With DFT-PBEsol, we obtain for a neutral H interstitial in Al4N3P [Cmc21] (48-atom cell) a net spin magnetic moment per cell of 1 μB and a maximum spin magnetic moment on a single atom of 0.164 μB.
Calculations on a tellurium dopant on a bromine site in monoclinic Br2I2Pt [C2/m] (1 in 10) with TASK yield a net spin magnetic moment per cell of 1.002 μB and a maximum spin magnetic moment on a single atom of 0.588 μB.
With HSEsol, we obtain for an yttrium dopant on a barium site in hexagonal AuBaSb [P63/mmc] (1 in 8) a net spin magnetic moment per cell of 1 μB and a maximum spin magnetic moment on a single atom of 0.135 μB.
Calculations on the neutral silver vacancy in rhombohedral AgRb5Sb2 [R-3m] (32-atom cell) with DFT (r2SCAN) yield a net spin magnetic moment per cell of 0.999 μB and a maximum spin magnetic moment on a single atom of 0.157 μB.